Calculated properties

Q: What does r²SCAN with half a core hole give for an O atom (neighbours Ga at 1.86 Å (which has 5 O), Ga at 1.92 Å (6 O), Ga at 1.95 Å (5 O)) in Ga₂O₃ in the amorphous state (quenched sample no. 7, free of defects, convolved with a 1 eV broadening function, energies calibrated on the observed peak of ZnO) (remark: not checked against measurements; a learned potential made the glass)?
A: The oxygen K-edge photoabsorption cross section at peak 1 of 4 is 1.02 Mb, the absolute height of the 2nd of 4 peaks in the oxygen K-edge absorption spectrum is 0.88 Mb, the O K-edge XAS peak height (absolute cross section, 3rd of 4 peaks) is 1.08 Mb and the peak absorption cross section σ_peak at the oxygen K edge (4th peak out of 4) is 0.48 Mb.

Task: estimate the optB88-vdW//rev-vdW-DF2 result for HCOOH on Ir(111) with 1.9 hfac nm⁻² preadsorbed (1.61 nm² cell, hfac: hexafluoroacetylacetonate) (remark: the same calculation in rev-vdW-DF2 missed its lab check on clean surfaces; the clean surface's cell may differ in width).
Answer: change in adsorption energy relative to the clean surface (positive = weaker binding) -0.09 eV

Q: What does HSE06 give for a missing Mg atom in B1 magnesium oxide (spin-polarized, total moment 4 μB at charge state +2 and 3 μB at charge state +1) (remark: the spin is unsure; such energies were too low in their lab check)?
A: The vertical photoluminescence energy for electron capture at charge +2 is 5.58 eV and the vertical photoionization energy for hole emission from charge state +2 is 0.96 eV.

Task: estimate the r²SCAN + transition-state theory with a kT/h prefactor result for As_2O≡Ga• near Al₂O₃ on cation-terminated In₀.₅Ga₀.₅As(001) (0.5 Å into the In0.5Ga0.5As from interface 1, the upper cation-terminated (001) face of In0.5Ga0.5As against Al2O3, total charge 0, reaction: Ga-H → bare Ga + H on a nearby anion) (remark: one path at one site in one model; not checked against measurements).
Answer: log10 of the ZPE-corrected forward rate constant in s⁻¹ at 125 °C -1.8 and log10 of the ZPE-corrected forward rate constant in s⁻¹ at 400 °C 4.5

Task: estimate the PBEsol on HSE06 geometries result for Sn substituting for Si neighboring Hf substituting for Si in quartz (silica) (P3₂21) (charge +1, spin 1/2, about C1 symmetry, nucleus: Sn with 4 O at 1.90 to 2.01 Å, part of the defect, 2.01 Å from the atom with the most spin) (remark: the isotropic part lacks core polarization).
Answer: Fermi contact term of the ¹¹⁹Sn hyperfine interaction 408 MHz and ¹¹⁹Sn dipolar hyperfine coupling T (A∥ = a_iso + 2T) 9.53 MHz

Q: What does LDA give for wz-ZnO with Zr and compensating vacancies on 2.08% and 2.08% of the cation lattice sites, respectively (no applied stress, one SQS realization with cell contents Zn₄₆ZrO₄₈) (remark: the same calculation in r2SCAN+rVV10 missed its lab check)?
A: The optical dielectric constant normal to the c-axis is 4.97 and the ε_zz^∞ (z ∥ c) is 5.02.

Q: What does RPBE give for the ZrN(100)-supported Sn_4 cluster (bare support) (lowest-energy structure found, unreacted with the surface) (remark: the same calculation in r2SCAN+rVV10 missed its lab check; the program warned about an electronic state)?
A: The detachment energy of one atom to an isolated adatom is -0.18 eV.

Task: estimate the HSE06-D3//r²SCAN+rVV10 result for CO on Si-H- and NH-terminated β-Si₃N₄(0001) (6.0 and 6.0 per nm², respectively) (associative (non-dissociative) adsorption at 0.67 nm⁻²) (remark: not checked against measurements).
Answer: energy of adsorption, negative when adsorption is favorable -0.18 eV

Task: estimate the LDA result for Sr-doped polar orthorhombic Hf₀.₅Zr₀.₅O₂ (Pca2₁) with Sr on 6.25% of cation sites and charge-compensating vacancies on 3.12% of O sites ((001) film, 0% biaxial strain, Hf₁₅Zr₁₅Sr₂O₆₂ SQS cell, homogeneous polarization switching via Pbcm with O crossing the cation planes) (remark: the same calculation in r2SCAN+rVV10 missed its lab check; real films switch at far lower fields).
Answer: theoretical intrinsic coercivity from the steepest slope of the polarization-reversal path, forward 17.8 MV/cm and intrinsic coercive field from the maximum slope of the switching path, backward 18.2 MV/cm

Task: estimate the r²SCAN on HSE06 geometries result for Ag substituting for Si in 4H-silicon carbide (P6₃mc) (4H polytype, charge -1, spin 1, on the hexagonal site of Si, about C3v symmetry, nucleus: C with 4 Si at 1.88 to 1.89 Å, 2.91 Å from the atom with the most spin, mean of 3 alike).
Answer: Voronoi atomic spin population ρ 0.020 electrons

Task: estimate the r2SCAN result for O_i point defect near the interface of a-Al₂O₃ on a-InGa₃Zn₂O₈ (5.8 Å into a-InGa₃Zn₂O₈ from interface 1, q = +2: 1 O neighbours, q = -2: 1 Ga + 2 In + 1 Zn neighbours) (remark: one site in one model; a metastable level in HSE06; the glass itself may hold the carrier; the defect moves or rebonds away from this site; its depth differs with its charge; the same calculation in HSE06 missed its lab check).
Answer: 0/-1 trap level above the valence band edge of amorphous InGa₃Zn₂O₈ 0.92 eV and -1/-2 trap level above the valence band edge of amorphous InGa₃Zn₂O₈ 0.31 eV

Q: What does HSE06 give for substitutional defect Sb_Bi in an unsupported BiOCl sheet one monolayer thick (remark: such sites, shapes and spins missed their lab check)?
A: The total spin moment, charge state 0 is 0.0 Bohr magnetons, the minimum Sb–O distance for defect charge 0 is 2.14 Å, the Bader charge of the Sb atom in charge state 0 is 2.00 e, the total spin moment, charge state -2 is 0.0 Bohr magnetons, the minimum Sb–O distance for defect charge -2 is 2.05 Å and the Bader charge of the Sb atom in charge state -2 is 1.99 e.

Q: What does optB88-vdW//rev-vdW-DF2 give for the reaction WCl6* + BH2* → WCl5* + BH2Cl* on W(110) (remark: the same calculation in rev-vdW-DF2 missed its lab check; only an estimate, as no saddle converged; further bonds break past the saddle)?
A: The E_a relative to separately adsorbed reactants is 0.00 eV.

Task: estimate the PBEsol on HSE06 geometries result for Sc substituting for Hf neighboring Nb substituting for Hf in monoclinic hafnium oxide (charge +1, spin 1/2, about C1 symmetry, nucleus: O with 2 Hf at 2.04 Å and 1 Sc at 2.13 Å, 2.71 Å from the atom with the most spin).
Answer: ¹⁷O isotropic hyperfine coupling constant -5.74 MHz, ¹⁷O anisotropic hfi parameter (A∥ − a)/2 -13.9 MHz, ¹⁷O NQCC 1.26 MHz and Voronoi atomic spin population ρ 0.090 electrons

Task: estimate the r²SCAN on HSE06 geometries result for N substituting for O neighboring Al substituting for Zr in HfZrO₄ (HZO) (Pc) (polar orthorhombic phase, alternating Hf/Zr (001) layers, charge state +3, S = 1/2, O site coordinated by 1 Hf and 2 Zr (average distance 2.11 Å), approximately C1 symmetry).
Answer: total net spin on aluminum atoms 0.01 electrons, total net spin on hafnium atoms 0.02 electrons, total net spin on nitrogen atoms 0.56 electrons, total net spin on oxygen atoms 0.40 electrons and total net spin on zirconium atoms 0.00 electrons

Task: estimate the r²SCAN+rVV10//rev-vdW-DF2 result for the reaction Ti(N(CH3)2)4* → Ti(CH3NCH2)(N(CH3)2)3* + H* on Si-terminated C54-TiSi2(111) precovered with 13.2 H per nm² (1.82 nm² cell) (remark: the same calculation in rev-vdW-DF2 missed its lab check on clean surfaces' barriers; the surface itself rearranges; the layer rearranges into a lower form than its reference; the layer has a lower arrangement that the search missed; counts from the reactant's rearranged layer; the search may have missed a lower arrangement of the layer; may include a further rebuilding of the surface).
Answer: activation energy (E_a) relative to the adsorbed reactant state 1.11 eV

Q: What does PBEsol on HSE06 geometries give for vanadium (V, which isn't a vacancy) on Al's site in alpha-Al2O3 (R-3c) (charge 0, spin 1, about C3 symmetry, nucleus: V with 6 O at 1.94 to 2.03 Å, part of the defect and with the most spin)?
A: The Voronoi atomic spin population ρ is 1.783 electrons.

Task: estimate the r²SCAN+rVV10 result for initially bare hexagonal La₂O₃(0001) after adsorption of 5.8 HF per nm² (cell area 1.20 nm²) (remark: a rebuilt layer, which a real surface needn't reach; from a provisional projection).
Answer: pre-modification ⟨ICOHP(O–La)⟩ over unbroken backbonds of outward-displaced surface O coordinated by 1 added H -1.93 eV and post-modification average ICOHP of the intact back-bonds to La from a raised surface O coordinated to 1 added H -2.38 eV

Q: What does r²SCAN-D4/SMD//B3LYP-D4 give for the aqueous oxidation of the Si-Sb bond of SiF3-SbH2 (a cluster model of antimony-doped silicon) by peracetic acid (3 further explicit waters, etchant at 1 mol/L, multistep oxidation) (remark: this method missed its lab check)?
A: The effective activation Gibbs energy at 25 °C (maximum rise above the lowest preceding minimum, reactants included) is 32.4 kJ mol⁻¹ and the log10(k_Eyring/s⁻¹) per bond at 25 °C with 1 mol/L etchant is 7.1.

Q: What does rev-vdW-DF2 with spin-orbit coupling give for an AbA–BcB–AbA–CaC–AbA–BcB-stacked 6-layer MoS₂ slab (registry given bottom first, anions in caps) (remark: not checked against measurements)?
A: The layer-resolved VBM weight (layer 6, numbered bottom to top) is 2 %, the CBM energy at 0.56 of the distance from Γ to K, referenced to the top-surface vacuum level is -4.687 eV, the layer 1 contribution to the CBM (layers counted from the bottom) is 3 %, the layer 2 contribution to the CBM (layers counted from the bottom) is 8 %, the layer 3 contribution to the CBM (layers counted from the bottom) is 24 % and the layer 4 contribution to the CBM (layers counted from the bottom) is 41 %.

Q: What does r2SCAN give for an In atom (bonded to 6 O; 3.92 Å from the defect) at interstitial H (charge -1; as a hydroxyl; nearest metals Ga at 2.3 Å, In at 2.6 Å, In at 2.7 Å, Ga at 2.7 Å and Ga at 2.7 Å) in indium gallium oxide (amorphous, 1 In per 1 Ga) (remark: not checked against measurements; a learned potential made the glass; metals trap two of the electrons, and in HSE06 such forms are almost never as stable as charge +1; includes a lasting rearrangement of the glass; without the cell's charged background, about 0.2 eV higher per unit of positive charge; with the core hole its sign may differ)?
A: The initial-state In 1s core-level binding energy shift relative to the In average in the defect-free film is -0.22 eV and the In 1s binding energy shift in the initial-state approximation, relative to the same atom without the defect is 0.10 eV.

Q: What does G0W0@ωB97X-D3(BJ)//ωB97X-D3(BJ) give for gaseous LaH(vinyl)2 (name: hydridodivinyllanthanum) (remark: not checked against measurements)?
A: The negative of the energy of occupied level 7 relative to vacuum, counted from the highest, degenerate levels grouped is 23.2 eV, the negative of the energy of occupied level 8 relative to vacuum, counted from the highest, degenerate levels grouped is 25.0 eV and the negative of the energy of occupied level 9 relative to vacuum, counted from the highest, degenerate levels grouped is 25.8 eV.

Task: estimate the r2SCAN result for a free-standing 1.19 nm thick (111) film of Au (Fm-3m) (5 atomic layers, with 6.8 H atoms/nm² adsorbed in an ordered layer on the top face) (remark: not checked against measurements; the adsorbed layer is unstable against desorbing as molecules).
Answer: [E(slab + n H) − E(slab) − (n/2) E(H₂)]/n without ZPE 0.14 eV

Q: What does HSE06 on r²SCAN geometries give for a Zn atom (bonded to 5 O at 1.91 to 2.28 Å) in gallium zinc oxide (amorphous, 1 Ga per 1 Zn) (defect-free quenched configuration #6) (remark: such values missed their lab check; a learned potential made the glass; the sign means little, as η is near 1)?
A: The ⁶⁷Zn quadrupolar coupling constant C_Q is 13.5 MHz.

Task: estimate the r2SCAN result for interstitial N paired with Mn substituting for Ru in Ru (ruthenium) (P6₃/mmc) (periodic simulation cell of 96 sites) (remark: not checked against measurements; the functionals find different magnetic states; only an order of magnitude, with no vibrational entropy).
Answer: equilibrium log₁₀[c_pair/(c_1 c_2)] in dilute solution at 100 °C (c_1 and c_2 for unpaired atoms, all concentrations per host atom) 8.3 and equilibrium log₁₀[c_pair/(c_1 c_2)] in dilute solution at 400 °C (c_1 and c_2 for unpaired atoms, all concentrations per host atom) 4.9

Task: estimate the r²SCAN+rVV10 on r²SCAN geometries result for the recoil ejection of SiCl from the surface of Si(110), with one H on each top Si atom, then modified (added HCl: 0.8 per nm²) (kick along the outward normal to the group SiCl as a whole, which has 3 Si-Si bonds to the surface and whose Si lies 2.59 Å below the highest atom, 1.25 nm² cell at 0 K) (remark: the same calculation in r2SCAN missed its lab check on differences between elements' cohesive energies).
Answer: energy to remove a neutral SiCl fragment to infinity without any relaxation 6.90 eV

Task: estimate the BEEF-vdW on rev-vdW-DF2 geometries result for an ordered monolayer of the carboxylic acid C12H25NO2 (R-COOH → RCOO* + ½ H2, R = 11-aminoundecyl) on unfunctionalized NiAl(110) (Γ = 4.33 molecules nm⁻², 1/cell) (remark: this kind of calculation missed its lab check; such changes were mostly too negative).
Answer: work function change upon coating -2.48 eV

Task: estimate the r2SCAN result for Cr on Al's site in RuAl (Pm-3m) (remark: not checked against measurements).
Answer: Cr impurity formation energy, referenced to bulk Cr and bulk Al 1.36 eV

Task: estimate the r²SCAN-D4//ωB97X-D3(BJ) result for the gas-phase protolysis MoH2(EtCp)2 + HI → MoH(EtCp)2I + H2 (remark: the same calculation in ωB97M-V missed its lab check on activation energies).
Answer: 298 K activation enthalpy for the singlet channel measured from the separated-reactant asymptote 63.8 kJ mol⁻¹

Q: What does r2SCAN give for an O self-interstitial neighboring Hf substituting for Y in cubic yttrium oxide (C1 geometry, q = -2)?
A: The length of the defect's O-Hf bond is 2.066 Å and the total spin moment m_spin is 1 Bohr magnetons.

Q: What does optB86b-vdW on r²SCAN geometries give for solute Cr atoms in Pd₂Si (palladium silicide) (P6̄2m) (rich limits from the elemental reference phases or the onset of spontaneous vacancy formation, neglecting secondary compound phases) (remark: the same calculation in r2SCAN missed its lab check)?
A: The Pd-rich equilibrium activation enthalpy of diffusion via V_Pd, with its most stable site as the zero of energy is 3.64 eV and the equilibrium E_a for Pd-vacancy-assisted diffusion from the ground-state site, Si-rich is 1.74 eV.

Task: estimate the HISS result for Sn on Ga's site next to a vacancy of In in InGaZnO4 (P2/m) (with its cations ordered, on the In site with 6 O neighbours at a mean 2.19 Å, net spin 2 μB at charge 0 and 1 μB at charge -1) (remark: one charge is never the lowest (negative U); the same atoms are lower as another defect; such values missed their lab check).
Answer: PL FWHM (0 K, electron capture, initial charge 0) 0.53 eV